{"compound": "KTlC2O6", "space_group": "R-3, No. 148", "method": "WC", "remark": "doubtful", "hole mass (harmonic mean over directions) [m_e]": 3.289}
{"compound": "C8H8I4", "space_group": "P2_1/c, No. 14", "system": "ε_[010] = +2%, uniaxial", "method": "r2SCAN+D3(BJ)", "hole mass (harmonic mean over directions) [m_e]": 1.322}
{"compound": "Mg4SSe2Te", "space_group": "R3m", "method": "DFT (PBEsol)", "hole mass (harmonic mean over directions) [m_e]": 0.465}
{"compound": "RuO4", "space_group": "C2/c, No. 15", "system": "at 1 GPa", "method": "rev-vdW-DF2", "remark": "doubtful", "hole mass (harmonic mean over directions) [m_e]": 2.383}
{"compound": "SnGe3Se3Te", "space_group": "Pm", "system": "-1.2% biaxial strain in the (001) plane", "method": "DFT-LDA", "hole mass (harmonic mean over directions) [m_e]": 0.328}
{"compound": "NaSbO3", "space_group": "Cmcm, No. 63", "system": "uniaxial strain ∥ [010]: +2%, transverse dimensions constant", "method": "DFT (PBEsol)", "remark": "doubtful", "hole mass (harmonic mean over directions) [m_e]": 1.481}
{"compound": "Mg3ZnSn2Si2O12", "space_group": "P1, No. 1", "method": "r2SCAN meta-GGA", "hole mass (harmonic mean over directions) [m_e]": 2.506}
{"compound": "Al5GaP5As", "space_group": "Pmm2, No. 25", "system": "applied [001]–[010] shear of +2.25%", "method": "DFT (PBEsol)", "hole mass (harmonic mean over directions) [m_e]": 0.318, "energy relative to the unstrained cell [meV/atom]": 1.925, "shear stress [GPa]": 1.319}
{"compound": "FrAgSnCl2F4", "space_group": "C2, No. 5", "system": "(001) in-plane biaxial strain of +1.6%", "method": "HSE06 hybrid DFT", "remark": "doubtful", "hole mass (harmonic mean over directions) [m_e]": 5.777}
{"compound": "Cd3MgS2Te2", "space_group": "Pmm2, No. 25", "system": "(100) plane strained biaxially by +1.6%, remaining dimensions unchanged", "method": "MS2", "hole mass (harmonic mean over directions) [m_e]": 0.321}
{"compound": "C10F22", "space_group": "P-1, No. 2", "method": "r2SCAN+D3(BJ)", "remark": "doubtful", "hole mass (harmonic mean over directions) [m_e]": 5.113}
{"compound": "C10H6O6", "space_group": "C2/c, No. 15", "system": "at 1.5 GPa", "method": "DFT-LDA", "remark": "doubtful", "hole mass (harmonic mean over directions) [m_e]": 2.528}
{"compound": "C5BCl2MnO5", "space_group": "Fdd2, No. 43", "system": "at 2 GPa", "method": "r2SCAN+rVV10", "remark": "doubtful", "hole mass (harmonic mean over directions) [m_e]": 6.735}
{"compound": "CH4N2S", "space_group": "P-42_1m, No. 113", "method": "HSE12s", "remark": "doubtful", "hole mass (harmonic mean over directions) [m_e]": 2.340}
{"compound": "C22H10Cl4N2", "space_group": "P-1", "system": "at 6 GPa", "method": "rVV10", "remark": "doubtful", "hole mass (harmonic mean over directions) [m_e]": 1.310}
{"compound": "MgCdZn4Se6", "space_group": "P3m1, No. 156", "method": "SCAN", "hole mass (harmonic mean over directions) [m_e]": 0.422}
{"compound": "CH3SiNO", "space_group": "Pnma, No. 62", "method": "r2SCAN+rVV10", "hole mass (harmonic mean over directions) [m_e]": 2.510}
{"compound": "SrGaSiH", "space_group": "P3m1, No. 156", "system": "(10-10) in-plane biaxial strain of -1.2%", "method": "rev-vdW-DF2", "remark": "doubtful", "hole mass (harmonic mean over directions) [m_e]": 0.546}
{"compound": "BSiSbN4", "space_group": "R3", "method": "N12", "hole mass (harmonic mean over directions) [m_e]": 1.621}
{"compound": "C18H10S4", "space_group": "P-1, No. 2", "system": "at 6 GPa", "method": "rVV10", "hole mass (harmonic mean over directions) [m_e]": 0.591}
{"compound": "Li3GaH6", "space_group": "C2/m, No. 12", "method": "DFT (PBEsol)", "hole mass (harmonic mean over directions) [m_e]": 0.417}
{"compound": "Mg2SnTe4", "space_group": "I-42m", "method": "DFT (PBEsol)", "hole mass (harmonic mean over directions) [m_e]": 0.515, "shear modulus (Hill average) [GPa]": 9.19, "Young's modulus (Hill average) [GPa]": 23.88, "elastic constant C11 [GPa]": 26.60, "elastic constant C12 [GPa]": 10.86}
{"compound": "InGa5P3As3", "space_group": "Pmm2", "method": "r2SCAN meta-GGA", "hole mass (harmonic mean over directions) [m_e]": 0.173, "shear modulus (Hill average) [GPa]": 48.01, "Young's modulus (Hill average) [GPa]": 119.4, "Poisson's ratio (Hill average)": 0.244, "Vickers hardness (empirical estimate) [GPa]": 7.250}
{"compound": "CH7N7O4", "space_group": "Pc, No. 7", "method": "rVV10", "remark": "doubtful", "hole mass (harmonic mean over directions) [m_e]": 4.513}
{"compound": "FeN3O3Br", "space_group": "P6_3mc, No. 186", "method": "DFT (PBEsol)", "remark": "doubtful", "hole mass (harmonic mean over directions) [m_e]": 4.860}
{"compound": "LaFCl2", "space_group": "R3m, No. 160", "system": "ε_[1-100] = +1%, uniaxial", "method": "DFT-LDA", "hole mass (harmonic mean over directions) [m_e]": 1.241}
{"compound": "Ag2SiSe3", "space_group": "P2_1/c, No. 14", "method": "r2SCAN meta-GGA", "hole mass (harmonic mean over directions) [m_e]": 1.050}
{"compound": "Pb3MgS4", "space_group": "P4/mmm, No. 123", "system": "(001) in-plane biaxial strain of +3%", "method": "r2SCAN meta-GGA", "hole mass (harmonic mean over directions) [m_e]": 0.165, "energy relative to the unstrained cell [meV/atom]": 18.23, "mean in-plane stress, positive in tension [GPa]": 3.660}
{"compound": "C28H16N2", "space_group": "C2/c", "method": "rVV10", "remark": "doubtful: the cell isn't fully relaxed", "hole mass (harmonic mean over directions) [m_e]": 4.033}
{"compound": "LaYAl2O6", "space_group": "Imm2", "system": "-1.6% uniaxial strain along [100]", "method": "DFT (PBEsol)", "remark": "doubtful", "hole mass (harmonic mean over directions) [m_e]": 0.982}
{"compound": "BaAgPTe4", "space_group": "I-4, No. 82", "method": "mBJ", "hole mass (harmonic mean over directions) [m_e]": 0.656, "median energy of the optical transitions [eV]": 4.160}
{"compound": "fcc Ar", "space_group": "Fm-3m", "system": "+1.6% biaxial strain in the (111) plane, other dimensions held", "method": "r2SCAN+D3(BJ)", "remark": "doubtful", "hole mass (harmonic mean over directions) [m_e]": 2.967}